DFT-HSE06 gives a Ge atom (bonded to 2 Si at 2.40 to 2.65 Å and 2 Ge at 2.45 to 2.51 Å; 2.1 Å from the defect's centre; 4.6 Å into the Si0.5Ge0.5 from the interface) at a Ge vacancy (charge -2; 3.5 Å into the Si0.5Ge0.5 from the interface) in a stack of Si0.5Ge0.5 biaxially strained to match the underlying Si(001) substrate (remark: one small model of the interface) an IAO atomic charge of germanium in the electronic ground state of -0.13 e.